DFT results

crystal & space group & method & result \\
\hline
Ti6Co5Pd & Immm & r2SCAN & electronic density of states at the Fermi level N(E$_{F}$) 0.79 per eV per atom \\
Rb$_{4}$Mn$_{3}$SnCl$_{12}$ & #229 & r²SCAN+U+rVV10 & ΔH$_{f}$ -1.83 eV atom⁻¹ \\
Hf$_{2}$CuZn & #225 & r2SCAN & interband ε$_{2}$ at 0.5 eV 37; interband ε$_{2}$ at 0.75 eV 29; interband ε$_{2}$ at 1 eV 25; interband ε$_{2}$ at 1.25 eV 26; interband ε$_{2}$ at 1.5 eV 24; interband ε$_{2}$ at 2 eV 19 \\
SrRhH$_{5}$ & #57 & r2SCAN & hole effective mass along a 0.35 m_e; hole effective mass along the c axis 1.6 m_e; hole effective mass along b 15 m_e \\
Eu$_{3}$Rh$_{4}$Pb$_{13}$ & #223 & r2SCAN & stiffness coefficient c$_{11}$ 108 GPa; stiffness coefficient c$_{12}$ 43.6 GPa; stiffness coefficient c$_{44}$ 21.0 GPa \\
V$_{4}$CoPt$_{5}$ & #47 & r²SCAN + SOC & Co orbital magnetic moment (spin quantization axis along b) 0.077 μ_B; orbital moment μ$_{L}$ of Co for spins parallel to the a axis 0.074 μ_B \\
FrTl$_{5}$Cl$_{6}$ & #12 & r²SCAN+rVV10 & ΔH$_{f}$ -1.34 eV atom⁻¹ \\
HfV$_{14}$W & #65 & r2SCAN & net magnetic moment μ 0.00 μB per atom \\